Cu₂Nd₂O₅ (Pbam) by r2SCAN+U => ρ 7.48 g/cm³
Bi₂Te₃·4H₂O (Cm) by optB86b-vdW => ρ 4.92 g/cm³, energy above the lowest-energy combination of other phases 24 meV atom⁻¹
Cu3Nb2O8 (P-1) by r2SCAN+U => ρ 5.59 g/cm³, energy above the lowest-energy combination of other phases 16 meV atom⁻¹